First-principles data

Au_{Hf} in monoclinic HfO2 in P2_1/c, no. 14 was studied in DD-RSH-CAM, where its ε(+1/-1) − Ev equals 1.75 eV, its Ec − ε(+1/-1) equals 5.12 eV, its ε(-1/-2) − Ev equals 3.66 eV, its Ec − ε(-1/-2) equals 3.21 eV, its ε(-2/-3) − Ev equals 4.37 eV and its Ec − ε(-2/-3) equals 2.49 eV.
N_{Te} in MgZnTe2 in P-4m2, no. 115 was studied in DFT-HSE06 (remark: further charges may be stable), where its ε(0/-1) − Ev equals 0.10 eV and its Ec − ε(0/-1) equals 2.44 eV.
Within DFT-r2SCAN, P on Si's site next to interstitial Si in diamond cubic Si in Fd-3m (remark: P_Si–Si_i(+1) has rearranged away from the named sites; P_Si–Si_i(0) has rearranged away from the named sites) is found to have an ε(+1/0) − Ev of 0.30 eV.
Sc_{Zn} in ZnInGaO4 in R3m, no. 160 was studied in DD-RSH-CAM (remark: further charges may be stable), where its ε(+1/0) − Ev equals 4.44 eV and its Ec − ε(+1/0) equals 0.03 eV.
Within DFT-HSE06, N_{O} in spinel ZnGa2O4 (remark: further charges may be stable) is found to have an ε(+3/+2) − Ev of 0.80 eV, an Ec − ε(+3/+2) of 3.60 eV, an ε(+2/0) − Ev of 1.27 eV, an Ec − ε(+2/0) of 3.13 eV, an ε(0/-1) − Ev of 1.94 eV and an Ec − ε(0/-1) of 2.46 eV.
F_{O} in BaSO4 in Pnma, no. 62 (on the 4c site with fractional coordinates (0.19, 0.25, 0.55)) was studied in r²SCAN with HSE06 band edges, where its ε(0/-1) − Ev equals 3.57 eV and its Ec − ε(0/-1) equals 4.54 eV.
Within r²SCAN with HSE06 band edges, La on Ta's site in Ba2LaTaO6 in P21/c (remark: further charges may be stable) is found to have an ε(0/-1) − Ev of 1.35 eV, an Ec − ε(0/-1) of 3.74 eV, an ε(-1/-2) − Ev of 1.36 eV and an Ec − ε(-1/-2) of 3.73 eV.
Within DFT-HSE06, V_{Ge} in quartz-type GeO2 (remark: v_Ge can rearrange into a lower defect) is found to have an ε(0/-2) − Ev of 3.53 eV and an Ec − ε(0/-2) of 1.94 eV.
Within r²SCAN+rVV10 with HSE06 band edges, H_{i} in Sb4Se3S3 in Pmc2_1, no. 26 is found to have an ε(+1/-1) − Ev of 1.11 eV and an Ec − ε(+1/-1) of 0.38 eV.
Within r²SCAN with HSE06 band edges, N on S's site in AgMg2GaS4 in I-42m (remark: further charges may be stable) is found to have an ε(0/-1) − Ev of 1.10 eV and an Ec − ε(0/-1) of 2.16 eV.
V_{Se} in Mg2HgCdSe4 in I-42m, no. 121 was studied in r²SCAN+rVV10 with HSE06 band edges (remark: further charges may be stable), where its ε(+2/0) − Ev equals 0.91 eV and its Ec − ε(+2/0) equals 1.07 eV.
Within r²SCAN with HSE06 band edges, V_{S} in Ga3Al2P3S3 in Pmm2, no. 25 (Wyckoff site 1b, x = 0, y = 0.5, z = 0.22) (remark: further charges may be stable) is found to have an ε(+2/0) − Ev of 0.50 eV and an Ec − ε(+2/0) of 2.17 eV.